DFT results

Formula; Symmetry; Method; Magnetic moment per atom [Bohr magnetons per atom]
monoclinic CrS; -; r2SCAN+rVV10; 0.00
GdAuPb; F-43m; PBE; 0.00
orthorhombic tantalum vanadium cobalt boride (TaVCoB5); Amm2; r2SCAN; 0.00
tetragonal tantalum tungsten platinum germanide (Ta4WPt2Ge); I4/mcm; r2SCAN; 0.00
rhombohedral Bi4Ge5Te11; R-3m; r2SCAN+D4; 0.00
double perovskite CrFeBi2O6; -; r2SCAN; 0.20
monoclinic NaGaPb2 intermetallic; P2/m; r2SCAN; 0.00
Rb2TlAlF6; F-43m; HSE06; 0.00
trigonal Mn7Bi8 intermetallic; P-3m1; r2SCAN+rVV10; 1.69
monoclinic thallium chromium chloride (TlCrCl3); P21/c; r2SCAN+U+rVV10; 0.00
BaCdPb; P63mc; r2SCAN; 0.00
MnO; Cmmm; r2SCAN+U; 0.00